{"compound": "monoclinic NbSi2C3", "space_group": "#8", "method": "DFT (r2SCAN)", "lattice constant a [Å]": 5.515, "lattice constant b [Å]": 9.758, "lattice constant c [Å]": 3.128}
{"compound": "Li3ClI2", "space_group": "Imm2", "system": "Se substituting for I, 1 in 10", "method": "MACE-MPA-0 (machine-learned potential)", "substitution energy [eV]": 1.39}
{"compound": "(11-20) rhombohedral FeCo4Ni2 surface", "space_group": "#160", "system": "3.7-Å-thick slab", "method": "DFT-PBEsol", "density of states within about 0.2 eV of the Fermi level [states/eV per atom]": 1.414, "spin polarisation near the Fermi level [%]": -72.80, "largest spin moment on one atom [μB]": 2.896}
{"compound": "tetragonal ScMnPb", "space_group": "#129", "method": "HISS", "net moment [μB/atom]": 1.30}
{"compound": "rhombohedral Rh2NiAl4", "space_group": "#166", "method": "hybrid DFT (HSE06)", "density of states within about 0.4 eV of the Fermi level [states/eV per atom]": 0.249}
{"compound": "(100) tetragonal Zr2AuGe2 surface", "space_group": "#127", "system": "6.8-Å-thick slab", "method": "r2SCAN+SOC", "remark": "doubtful: it includes the strain energy of another functional's geometry", "surface energy [J/m2]": 1.61}
{"compound": "tetragonal V5GaGe2", "space_group": "#140", "method": "DFT-PBEsol", "volume [Å³/atom]": 13.4}
{"compound": "antiperovskite Sr3SnO", "space_group": "#221", "method": "PBE0", "calculated widest gap near the Fermi level [eV]": 0.755, "calculated gap between filled and empty levels [eV]": 0.755}
{"compound": "SrFeO6I", "space_group": "P312", "method": "revTPSS", "remark": "not the ground state", "calculated widest gap near the Fermi level [eV]": 0.407, "calculated gap between filled and empty levels [eV]": 0.407}
{"compound": "(010) monoclinic Cs2BeO2 surface", "space_group": "#12", "system": "8.8-Å-thick slab", "method": "DFT (r2SCAN)", "calculated band gap [eV]": 2.35}
{"compound": "monoclinic ZnWO4", "space_group": "#13", "system": "Co_Zn center, substituted fraction x = 1/8", "method": "hybrid DFT (HSE06)", "substitution energy [eV]": -0.20}
{"compound": "Mg3Zr2Ga3", "space_group": "Pmmm", "method": "DFT (LDA)", "density of states within about 0.4 eV of the Fermi level [states/eV per atom]": 0.358}
{"compound": "tetragonal Ge2Si3", "space_group": "#119", "system": "neutral V_Ge center (next to 2 Ge and 2 Si), 50-site supercell, μ_Si at the Si-rich limit", "method": "hybrid DFT (HSE06)", "remark": "doubtful: it includes the strain energy of another functional's geometry", "defect formation energy [eV]": 3.67}
{"compound": "orthorhombic Nb2MnFe2Al", "space_group": "#63", "method": "hybrid DFT (HSE06)", "density of states within about 0.4 eV of the Fermi level [states/eV per atom]": 0.625, "spin polarisation near the Fermi level [%]": 15.48, "largest spin moment on one atom [μB]": 3.652}
{"compound": "Sb4STe5", "system": "P substituting for Te (site 3 of 3) in a sheet, 1 in 10", "method": "DFT (LDA)", "work function [eV]": 5.15}
{"compound": "tetragonal AgCu2I4", "space_group": "#82", "system": "neutral Cu_Ag center, 35-atom supercell", "method": "GFN1-xTB (tight binding)", "density of states within about 0.4 eV of the Fermi level [states/eV per atom]": 1.590}